* Hg2SeTe (Pmn21), (100) surface, 6.7 Å film: LDA ionization energy 5.33 eV
* HBiSe2O6 (Cmc21), 2D sheet, 2 layers: HSE06+D3(BJ) (remark: doubtful) ionization energy 6.68 eV
* AgAuCl4, neutral Cl vacancy (2-fold site) in a sheet, 36-atom cell: r2SCAN+D3(BJ)-ATM (remark: doubtful) ionization energy 7.03 eV
* ordered InSe0.75S0.25, Ga_In defect (site 1 of 4) in a sheet, 12.5% Ga: HSEsol+SOC ionization energy 6.51 eV